DFT results

crystal & space group & case & method & remark & result \\
\hline
monoclinic Li$_2$ZnSnS$_2$Se$_2$ & No. 5 & - & PBEsol & doubtful & hole mass (harmonic mean over directions) 0.525 m_e \\
tetragonal cesium thallium bromide (Cs$_4$TlBr$_5$) & No. 79 & - & HLE16 & doubtful & hole mass (harmonic mean over directions) 4.057 m_e \\
cubic magnesium mercury sulfide (MgHg$_3$S$_4$) & No. 215 & - & r²SCAN & - & hole mass (harmonic mean over directions) 0.267 m_e \\
trigonal Hf$_2$SnS$_5$Se & No. 156 & - & rVV10 & - & hole mass (harmonic mean over directions) 0.320 m_e; shear modulus (Hill average) 23.26 GPa; Young's modulus (Hill average) 57.95 GPa; elastic constant C11 126.8 GPa; elastic constant C12 28.99 GPa \\
rhombohedral Ba$_2$CaB$_2$O$_6$ & No. 166 & - & r²SCAN & - & hole mass (harmonic mean over directions) 1.603 m_e \\
rhombohedral boron subphosphide & No. 166 & at 10 GPa & PBEsol & - & hole mass (harmonic mean over directions) 0.728 m_e \\
orthorhombic strontium carbonate & No. 44 & - & vdW-DF-C09 & doubtful & hole mass (harmonic mean over directions) 3.785 m_e \\
tetragonal potassium magnesium cadmium arsenide (K$_2$MgCdAs$_2$) & No. 115 & - & BEEF-vdW & doubtful & hole mass (harmonic mean over directions) 0.570 m_e \\
monoclinic titanium tin oxide (Ti$_2$Sn$_2$O$_7$) & No. 12 & - & AM05 & - & hole mass (harmonic mean over directions) 0.300 m_e \\
orthorhombic beryllium zinc sulfide (BeZnS$_2$) & No. 26 & - & PBEsol & - & hole mass (harmonic mean over directions) 0.574 m_e; shear modulus (Hill average) 46.32 GPa; Young's modulus (Hill average) 118.0 GPa; Poisson's ratio (Hill average) 0.274; longitudinal speed of sound in a polycrystal 6.544 km/s \\
cubic GeSi$_7$C$_8$ & No. 216 & - & GFN1-xTB (tight binding) & - & hole mass (harmonic mean over directions) 0.723 m_e; shear modulus (Hill average) 133.7 GPa; Young's modulus (Hill average) 327.9 GPa; elastic constant C11 322.6 GPa; elastic constant C12 138.4 GPa \\
rhombohedral LuAgSeTe & No. 166 & - & r2SCAN+SOC & - & hole mass (harmonic mean over directions) 0.357 m_e \\
orthorhombic zinc metatitanate & No. 36 & - & r2SCAN+D3(BJ) & - & hole mass (harmonic mean over directions) 1.828 m_e \\
Na4AgI5 & Immm & - & mTASK & doubtful & hole mass (harmonic mean over directions) 1.242 m_e \\
monoclinic B$_3$PAsSb & No. 8 & - & HLE17 & - & hole mass (harmonic mean over directions) 0.275 m_e \\
rhombohedral SnSi$_6$C$_7$ & No. 160 & - & TASK & - & hole mass (harmonic mean over directions) 0.588 m_e \\
monoclinic BiSbSSe$_2$ & No. 8 & - & LDA & - & hole mass (harmonic mean over directions) 0.596 m_e \\
HgP2 & Pna21 & - & MN15-L & - & hole mass (harmonic mean over directions) 0.445 m_e \\
LaGaIn2O6 & R-3 & - & HSE06 & doubtful & hole mass (harmonic mean over directions) 1.735 m_e \\
orthorhombic beryllium mercury sulfide (BeHgS$_2$) & No. 26 & - & mBJ & - & hole mass (harmonic mean over directions) 0.715 m_e \\
tetragonal sodium bismuth selenide (Na$_3$BiSe$_4$) & No. 121 & - & WC & - & hole mass (harmonic mean over directions) 1.468 m_e \\
AgZn2BO4 & I-42m & - & TASK & - & hole mass (harmonic mean over directions) 1.445 m_e \\
orthorhombic SnPb$_3$SSe$_2$Te & No. 25 & - & HSE06 & doubtful: the gap is so narrow that the bands may be inverted & hole mass (harmonic mean over directions) 0.075 m_e \\
Cd6HfO8 & Fm-3m & - & r²SCAN & - & hole mass (harmonic mean over directions) 0.863 m_e; highest zone-centre vibration of the computed cell 599.3 cm⁻¹ \\
SrCa2PbTe3Se & Pm & - & PBEsol & - & hole mass (harmonic mean over directions) 0.520 m_e; shear modulus (Hill average) 23.96 GPa; Young's modulus (Hill average) 60.26 GPa; highest zone-centre vibration of the computed cell 206.0 cm⁻¹; energy of mixing from SrCa2PbTe4 and SrCa2PbSe4 in the P2/m structure 19.02 meV/atom; Poisson's ratio (Hill average) 0.258 \\
monoclinic ZnHgTeSe & No. 8 & - & r²SCAN & doubtful: the gap is so narrow that the bands may be inverted & hole mass (harmonic mean over directions) 0.071 m_e \\
orthorhombic tin platinum oxide (SnPtO$_4$) & No. 65 & - & TASK & doubtful & hole mass (harmonic mean over directions) 1.544 m_e \\
In5P3As2 & I-4m2 & - & r²SCAN & - & hole mass (harmonic mean over directions) 0.118 m_e \\
CsRbMg2Cl6 & Fm-3m & - & rev-vdW-DF2 & doubtful & hole mass (harmonic mean over directions) 1.316 m_e \\
rhombohedral Te$_2$P$_2$Se & No. 166 & - & rev-vdW-DF2 & doubtful: the gap is so narrow that the bands may be inverted & hole mass (harmonic mean over directions) 0.185 m_e \\
monoclinic Al$_2$Ga$_2$GeO$_8$ & No. 12 & - & PBEsol & - & hole mass (harmonic mean over directions) 3.550 m_e; shear modulus (Hill average) 83.82 GPa; Young's modulus (Hill average) 216.7 GPa; highest zone-centre vibration of the computed cell 855.2 cm⁻¹; energy of mixing from Ga4GeO8 and Al4GeO8 in the C2/m structure 16.80 meV/atom; Poisson's ratio (Hill average) 0.293 \\
monoclinic Cu$_2$Al$_2$S$_3$Te & No. 5 & - & r²SCAN & - & hole mass (harmonic mean over directions) 0.552 m_e \\